First-principles data

the aqueous cleavage of the Si-Si bond of SiH2-SiH2 in the ring SiH2(SiH2)3 (a cluster model of amorphous silicon) by water (model with 3 extra explicit waters, reacting directly in pure water without forming an adduct) was studied in ωB97M-V/SMD//B3LYP-D4 (remark: this method missed its lab check), where its Gibbs free energy of activation ΔG‡ at 25 °C for the greatest climb from the reactants or any previously reached minimum equals 89.1 kJ/mol and its log10 k (Eyring, per bond, k in s⁻¹, 25 °C, pure water) equals -2.8.
Within r2SCAN-D4/SMD//B3LYP-D4, the aqueous cleavage of the Si-Si bond of Si(OSiH3)(SiH3)(OH)-SiH3 (a cluster model of silicon with oxygen) by F⁻ (3 further explicit waters, etchant at 1 mol/L, associative path) (remark: this method missed its lab check) is found to have a Gibbs free energy of activation ΔG‡ at 25 °C for the greatest climb from the reactants or any previously reached minimum of 46.1 kJ/mol and a log10 of the pseudo-first-order Eyring rate constant per bond in s⁻¹ at 25 °C and 1 mol/L etchant of 4.7.
the aqueous reaction of HF with SiH(OH)2–NHSiH3 (a molecular model of silicon nitride) to cleave the Si–N linkage (3 additional explicit water molecules, 1 M etchant, associative pathway, not the lowest path found) was studied in ωB97M-V/SMD//B3LYP-D4 (remark: this method missed its lab check; ωB97M-V's Si-N barriers are far below those from measured etch rates), where its Gibbs free energy of activation ΔG‡ at 25 °C for the greatest climb from the reactants or any previously reached minimum equals 60.3 kJ/mol.
Within LC-ωPBE-D3(BJ)/SMD//B3LYP-D4, the wet-etch reaction in which H3PO4 in water breaks the Si-Si bond of silicon modeled as a Si(SiH3)(OH)2-SiH3 cluster (1 M etchant, +3 explicit H2O, direct reaction, no adduct formed) (remark: this method missed its lab check) is found to have a Gibbs free energy of activation ΔG‡ at 25 °C for the greatest climb from the reactants or any previously reached minimum of 106.9 kJ/mol and a log10 of the pseudo-first-order Eyring rate constant per bond in s⁻¹ at 25 °C and 1 mol/L etchant of -5.9.
Within r2SCAN-D4/SMD//B3LYP-D4, Si–O bond cleavage in Si(OSiH3)2F-OSiH3 (a cluster model of SiO2) by HF together with H3O⁺ in aqueous solution (associative mechanism, 3 additional explicit waters, preformed etchant complex at 1 mol/L) (remark: this method missed its lab check) is found to have a Gibbs free energy of activation ΔG‡ at 25 °C for the greatest climb from the reactants or any previously reached minimum of 65.7 kJ/mol and a log10 k (Eyring, per bond, k in s⁻¹, 25 °C, 1 M preassociated etchant) of 1.3.
Within r2SCAN-D4/SMD//B3LYP-D4, the aqueous cleavage of the Si-N bond of Si(NH2)2(OH)-NHSiH3 (a cluster model of silicon nitride) by acetic acid (extra explicit waters: 3, etchant: 1 M, mechanism: associative) (remark: this method missed its lab check; probably overstates the barrier, as another protonated group would leave first; ωB97M-V's Si-N barriers are far below those from measured etch rates) is found to have a Gibbs free energy of activation ΔG‡ at 25 °C for the greatest climb from the reactants or any previously reached minimum of 58.3 kJ/mol and a log10 of the pseudo-first-order Eyring rate constant per bond in s⁻¹ at 25 °C and 1 mol/L etchant of 2.6.
the aqueous cleavage of the Hf-O bond of Hf(OH)3-OZr(OH)3 (a cluster model of doped or mixed HfO2) by H2O2 (keeping its O-O bond) (3 further explicit waters, etchant at 1 mol/L, a path on which the metal first binds the new group) was studied in LC-ωPBE-D3(BJ)/SMD//B3LYP-D4 (remark: this method missed its lab check; the metal has fewer neighbors than in many solids, so may react far more easily than its film; the metal may hold too few waters; ωB97M-V's barriers on metals are below measured ones; forms with a further bridge, which can be much lower, were left out), where its Gibbs free energy of activation ΔG‡ at 25 °C for the greatest climb from the reactants or any previously reached minimum equals 56.1 kJ/mol and its log10 of the pseudo-first-order Eyring rate constant per bond in s⁻¹ at 25 °C and 1 mol/L etchant equals 3.0.
the aqueous-phase reaction of H3PO4 with GeH2(GeH3)–OH (germanium cluster model) that breaks the Ge–O bond (extra explicit waters: 3, etchant: 1 M, mechanism: associative) was studied in ωB97M-V/C-PCM//B3LYP-D4 (remark: this method missed its lab check), where its Gibbs free energy of activation ΔG‡ at 25 °C for the greatest climb from the reactants or any previously reached minimum equals 54.1 kJ/mol and its log10 of the pseudo-first-order Eyring rate constant per bond in s⁻¹ at 25 °C and 1 mol/L etchant equals 3.3.
Within ωB97M-V/SMD//B3LYP-D4, the aqueous cleavage of the Si-N bond of Si(NH2)3-NHSi(CH3)3 (a cluster model of SiCN) by HF with H3O⁺ (3 further explicit waters, etchant at 1 mol/L, its parts already together, an alternative to the lowest path found, associative path) (remark: this method missed its lab check; ωB97M-V's Si-N barriers are far below those from measured etch rates) is found to have a Gibbs free energy of activation ΔG‡ at 25 °C for the greatest climb from the reactants or any previously reached minimum of 56.2 kJ/mol.
the aqueous cleavage of the Si-O bond of Si(OH)3-OSiH3 (a cluster model of SiO2) by two HF (3 further explicit waters, etchant at 1 mol/L, its parts already together, associative path) was studied in LC-ωPBE-D3(BJ)/SMD//B3LYP-D4 (remark: this method missed its lab check), where its Gibbs free energy of activation ΔG‡ at 25 °C for the greatest climb from the reactants or any previously reached minimum equals 62.2 kJ/mol and its log10 k (Eyring, per bond, k in s⁻¹, 25 °C, 1 M preassociated etchant) equals 1.9.
the wet-chemical oxidation of the silicon–germanium bond in Si(GeH3)2(OH)–GeH3 (SiGe cluster model) by aqueous peracetic acid (3 extra explicit H2O, [etchant] = 1 M, one-step oxidation, not the lowest path found) was studied in ωB97M-V/SMD//B3LYP-D4 (remark: this method missed its lab check; ωB97M-V's barriers for Ge and SiGe are far above those from measured etch rates), where its Gibbs free energy of activation ΔG‡ at 25 °C for the greatest climb from the reactants or any previously reached minimum equals 99.6 kJ/mol.
Within PBE0-D3(BJ)/SMD//B3LYP-D4, the aqueous cleavage of the Ti-O bond of Ti(OH)3-OSi(OH)3 (a cluster model of a silicate of Ti) by acid hydrolysis with H3O⁺ (3 extra explicit H2O, [etchant] = 1 M, hydrolysis pathway) (remark: this method missed its lab check; the metal has fewer neighbors than in many solids, so may react far more easily than its film; the metal may hold too few waters; ωB97M-V's barriers on metals are below measured ones; forms with a further bridge, which can be much lower, were left out) is found to have a Gibbs free energy of activation ΔG‡ at 25 °C for the greatest climb from the reactants or any previously reached minimum of 39.4 kJ/mol and a log10 of the pseudo-first-order Eyring rate constant per bond in s⁻¹ at 25 °C and 1 mol/L etchant of 5.9.